DFT results

Formula & Space group & System & Theory & Remark & Result & lab value \\
\hline
WMoGe₂Si₂ & Amm2, orthorhombic & (010) face, 9.2 Å thick film & PET-MAD-S 1.6 (machine-learned potential) & - & specific surface energy 1.84 J/m² & - \\
rhombohedral perovskite lanthanum aluminate & - & Mo_Al, 1 in every 8 substituted & HSE06 & doubtful & calculated largest energy gap near the Fermi level 3.088 eV & undoped LaAlO3 (perovskite, R-3c): band gap = 5.6 eV \\